Calculations on C6Mn23 (No. 225) with r2SCAN (remark: doubtful) yield a density of states within about 0.4 eV of the Fermi level of 0.700 states/eV per atom, a spin polarisation near the Fermi level of 6.16 % and a largest spin moment on one atom of 3.490 μB.
Calculations on a (100)-oriented AgFSrTe surface (No. 129) (thickness t = 8.6 Å) with HSE06 yield an ionization potential of 3.7 eV.
Calculations on a neutral La vacancy in La2PdZn4Ga3 (P-4m2) (30-atom cell, from the pure elements) with MACE-MPA-0 (machine-learned potential) yield a formation energy of 3.6 eV.
With r2SCAN, we obtain for V substituting for Nb (site 2 of 2) in Nb2TiSiC4 (P3m1) (1 in 8) a density of states within about 0.4 eV of the Fermi level of 0.382 states/eV per atom.